compound, space group, system, theory, remark, result
gold copper gallium telluride (AuCuGa2Te4), I-42m, -, hybrid DFT (HSE06), -, ΔHf -0.36 eV per atom
V3Mo2, R-3m, "-2.25% uniaxial strain along [0001], other dimensions held", hybrid DFT (HSE06), without LO-TO splitting, highest optical phonon frequency at Γ 295 1/cm
lanthanum manganese iron oxide (La2MnFeO6), R-3, -, hybrid DFT (HSE06), without LO-TO splitting, highest optical phonon frequency at Γ 651 1/cm
intermetallic MgZrNi2, Fm-3m, "+0.75% shear, axes [001] and [110]", hybrid DFT (HSE06), without LO-TO splitting, highest optical phonon frequency at Γ 298 1/cm
W3Si4, I4/mmm, -, DFT (r2SCAN), -, ΔHf -0.27 eV per atom
intermetallic NbAgCo3Ni, R3m, -, CHGNet 0.3.0 (machine-learned potential), -, minimum optical phonon frequency ω_min at the Γ point (imaginary modes negative) -83.62 1/cm
PTaO4, Cm, -, DFT-PBEsol, -, theoretical direct band gap 2.115 eV
lanthanum cobalt aluminum silicide (La2Co2AlSi), P4mm, -, PBEsol+DMFT, -, theoretical band-gap energy 0.00 eV